Calculated properties

| Crystal | Space group | Functional | Result |
|---|---|---|---|
| Rb2GeTe3O12 | R-3m | r2SCAN | mean Bader basin volume (Rb) 26.4 Å³; mean Bader basin volume (Ge) 5.9 Å³; mean Bader basin volume (Te) 8.4 Å³; mean Bader basin volume (O) 13.9 Å³ |
| rock salt holmium arsenide | - | r2SCAN | mean Bader basin volume (Ho) 16.3 Å³; mean Bader basin volume (As) 31.8 Å³ |
| Hf2CAs | P6_3/mmc | r2SCAN | mean Bader basin volume (Hf) 12.6 Å³; mean Bader basin volume (C) 15.2 Å³; mean Bader basin volume (As) 23.1 Å³ |
| LiAsF6·3H2O | P6_3mc | r2SCAN+rVV10 | mean Bader basin volume (Li) 2.9 Å³; mean Bader basin volume (H) 2.1 Å³; mean Bader basin volume (As) 5.0 Å³; mean Bader basin volume (O) 15.9 Å³; mean Bader basin volume (F) 14.7 Å³ |